Simulation summary

r2SCAN predicts that a Zn atom (with a share of the trapped electrons; neighbours O at 2.03, 2.03 and 2.07 Å; nearest metal In at 2.62 Å; 2.39 Å from the defect) at interstitial H (charge -1; as a hydroxyl; nearest metals Zn at 2.4 Å, In at 2.6 Å, Zn at 2.6 Å, In at 2.7 Å and Zn at 2.9 Å) in amorphous InGaZnO_x (In/Ga/Zn molar ratio 5/1/3) (remark: not checked against measurements; a learned potential made the glass; it may ionize in a larger cell; metals trap two of the electrons, and in HSE06 such forms are almost never as stable as charge +1; includes a lasting rearrangement of the glass; without the cell's charged background, about 0.2 eV higher per unit of positive charge; with the core hole its sign may differ) has a Zn 1s binding energy shift in the initial-state approximation, relative to the Zn mean in the pristine film of 0.72 eV and a Zn 1s binding energy shift without final-state effects, relative to the same atom in the absence of the defect of 0.74 eV.

r2SCAN gives a Zn atom (neighbours O at 1.85, 1.90 and 2.00 Å; nearest metal Zn at 3.00 Å; 2.04 Å from the defect) at an O vacancy (charge +2; the missing O was bonded to 1 Ga and 2 Zn; nearest metals Zn at 2.0 Å, Zn at 2.0 Å, Ga at 2.6 Å, Ga at 2.9 Å and In at 3.7 Å) in amorphous InGaZnO4 (remark: not checked against measurements; a learned potential made the glass; includes a lasting rearrangement of the glass; without the cell's charged background, about 0.2 eV higher per unit of positive charge; with the core hole its sign may differ) a Zn 1s binding energy shift in the initial-state approximation, relative to the Zn mean in the pristine film of 1.02 eV and a Zn 1s binding energy shift without final-state effects, relative to the same atom in the absence of the defect of 1.08 eV.

r2SCAN gives a Zn atom (bonded to 5 O; 3.06 Å from the defect) at interstitial H (charge -1; as H on metal; nearest metals Zn at 1.7 Å, Ga at 1.9 Å, Ga at 2.5 Å, Ga at 2.8 Å and Zn at 3.1 Å) in amorphous In-Ga-Zn oxide (In:Ga:Zn = 1:2:1) (remark: not checked against measurements; a learned potential made the glass; usually not the lowest form at this charge; includes a lasting rearrangement of the glass; without the cell's charged background, about 0.2 eV higher per unit of positive charge; with the core hole its sign may differ) a Zn 1s binding energy shift in the initial-state approximation, relative to the Zn mean in the pristine film of 0.22 eV and a Zn 1s binding energy shift without final-state effects, relative to the same atom in the absence of the defect of -0.07 eV.

r2SCAN gives a Zn atom (neighbours O at 1.87, 1.96, 2.05 and 2.17 Å; nearest metal Zn at 2.96 Å) in amorphous In-Zn-O with In:Zn = 1:1 (undefected host, quenched structure no. 4) (remark: not checked against measurements; a learned potential made the glass) a Zn 1s binding energy shift in the initial-state approximation, relative to the Zn mean in the pristine film of -0.11 eV.

r2SCAN predicts that a Zn atom (bonded to 5 O; 2.82 Å from the defect) at interstitial H (charge +1; as a hydroxyl; nearest metals Zn at 2.4 Å, Ga at 2.5 Å, In at 2.7 Å, Zn at 2.8 Å and Ga at 3.1 Å) in amorphous InGaZnO_x (In/Ga/Zn molar ratio 2/1/1) (remark: not checked against measurements; a learned potential made the glass; without the cell's charged background, about 0.2 eV higher per unit of positive charge; with the core hole its sign may differ) has a Zn 1s binding energy shift in the initial-state approximation, relative to the Zn mean in the pristine film of -0.12 eV and a Zn 1s binding energy shift without final-state effects, relative to the same atom in the absence of the defect of 0.16 eV.

r2SCAN gives a Zn atom (neighbours O at 1.92, 1.96, 2.03 and 2.28 Å; nearest metal Ga at 2.90 Å) in amorphous InGaZnO_x (In/Ga/Zn molar ratio 1/4/1) (undefected host, quenched structure no. 1) (remark: not checked against measurements; a learned potential made the glass) a Zn 1s binding energy shift in the initial-state approximation, relative to the Zn mean in the pristine film of 0.47 eV.

r2SCAN gives a Zn atom (bonded to 4 O and 1 H; to 4 O without the defect; 1.93 Å from the defect) at interstitial H (charge -1; as H on metal; nearest metals Ga at 1.6 Å, Zn at 1.9 Å, Zn at 2.3 Å, In at 3.0 Å and Zn at 3.2 Å) in amorphous InGaZnO_x (In/Ga/Zn molar ratio 1/1/2) (remark: not checked against measurements; a learned potential made the glass; usually not the lowest form at this charge; includes a lasting rearrangement of the glass; without the cell's charged background, about 0.2 eV higher per unit of positive charge; with the core hole its sign may differ) a Zn 1s binding energy shift in the initial-state approximation, relative to the Zn mean in the pristine film of 0.49 eV and a Zn 1s binding energy shift without final-state effects, relative to the same atom in the absence of the defect of 0.13 eV.

r2SCAN predicts that a Zn atom (bonded to 3 O; to 4 O without the defect; 1.75 Å from the defect) at an O vacancy (charge 0; the missing O was bonded to 1 In and 2 Zn; nearest metals Zn at 1.6 Å, Zn at 1.7 Å, In at 1.9 Å, Zn at 3.0 Å and Zn at 3.0 Å) in amorphous InGaZnO_x (In/Ga/Zn molar ratio 1/3/6) (remark: not checked against measurements; a learned potential made the glass; with the core hole its sign may differ) has a Zn 1s binding energy shift in the initial-state approximation, relative to the Zn mean in the pristine film of 0.85 eV and a Zn 1s binding energy shift without final-state effects, relative to the same atom in the absence of the defect of 0.92 eV.